Calculations on Pb₃Ru₄Si in R3 with PET-MAD-S 1.6 (machine-learned potential) yield a lowest optical phonon frequency at Γ (imaginary shown as negative) of 64.63 cm-1.
With DFT (PBE), we obtain for AsLi₂NbO₆ in R3 a lowest optical phonon frequency at Γ (imaginary shown as negative) of 151.8 cm-1, an average ε∞ of 4.364, a long-wavelength index of refraction (isotropic average) of 2.089 and an optical anisotropy Δn (ne − no) of -0.415.
Calculations on a two-dimensional crystal of Sb₂S₃ (antimony trisulfide) with SCAN yield an ionization potential of 6.1 eV.
With DFT (PBEsol), we obtain for K3B2Nb3O12 in P31m (+2.4% biaxial strain in the (0001) plane, other dimensions held) a CBM effective mass of 0.60 m0.
With AM05, we obtain for La₂O₆PtSi in R-3 a mean density of states in a window of roughly ±0.2 eV centred on EF of 0.769 states/eV per atom.
With DFT (PBEsol), we obtain for CoFe₂Pd in Pmmm a crystallographic density Dx of 9.528 g cm⁻³, an average nearest-neighbor distance of 2.486 Å, a lattice parameter along the a axis of 2.666 Å, a unit cell dimension b of 3.395 Å, a c-axis length of 5.334 Å and an avg. NN distance at the Pd site (8 neighbors) of 2.600 Å.
With DFT (PBE), we obtain for InNbV₂ in Ama2 (under biaxial strain of -0.75% in the (001) plane) a volume of 17 A^3/atom.
With AM05, we obtain for Ba₂LaO₆Ru in R-3 a magnetization M of 0.3 μ_B/atom.